Simulation summary

Within PBE, the rhombohedral BaCO₃(11-20) surface (R3m, no. 160) (film thickness 5.4 Å) is found to have an average nearest-neighbor distance ⟨d_NN⟩ of 1.583 Å, a film thickness measured between the outermost atomic centers of 4.003 Å and a shortest interatomic contact of 1.293 Å.
Within PBE, the orthorhombic MgCd₂ZnS₂O₂(110) surface (Amm2, no. 38) (film thickness 8.7 Å) is found to have an average nearest-neighbor distance ⟨d_NN⟩ of 2.091 Å, a film thickness measured between the outermost atomic centers of 7.814 Å and a shortest interatomic contact of 1.866 Å.
Within PBEsol, the rhombohedral CdSnAs₂(11-20) surface (R-3m, no. 166) (film thickness 8.0 Å) is found to have an average nearest-neighbor distance ⟨d_NN⟩ of 2.709 Å, a film thickness measured between the outermost atomic centers of 6.047 Å and a shortest interatomic contact of 2.688 Å.
The (10-11) surface of rhombohedral Bi (R-3m) (15.1 Å film) was studied in PBE, where its average nearest-neighbor distance ⟨d_NN⟩ equals 3.112 Å, its film thickness measured between the outermost atomic centers equals 13.36 Å and its shortest interatomic contact equals 3.110 Å.
Within PBEsol, the orthorhombic ZrO₂(010) surface (Pnma, no. 62) (film thickness 6.8 Å) is found to have an average nearest-neighbor distance ⟨d_NN⟩ of 2.019 Å, a film thickness measured between the outermost atomic centers of 5.275 Å and a shortest interatomic contact of 1.968 Å.
the δ-Ni₂Si(100) surface (film thickness 10.0 Å) was studied in PBE, where its average nearest-neighbor distance ⟨d_NN⟩ equals 2.312 Å, its film thickness measured between the outermost atomic centers equals 9.190 Å and its shortest interatomic contact equals 2.276 Å.
Within PBEsol, the half-Heusler HfPtGe(110) surface (F-43m, no. 216) (film thickness 8.6 Å) is found to have an average nearest-neighbor distance ⟨d_NN⟩ of 2.582 Å, a film thickness measured between the outermost atomic centers of 6.649 Å and a shortest interatomic contact of 2.537 Å.
the rhombohedral AlGaO₃(11-20) surface (R3c, no. 161) (film thickness 7.3 Å) was studied in PBEsol, where its average nearest-neighbor distance ⟨d_NN⟩ equals 1.848 Å, its film thickness measured between the outermost atomic centers equals 6.858 Å and its shortest interatomic contact equals 1.758 Å.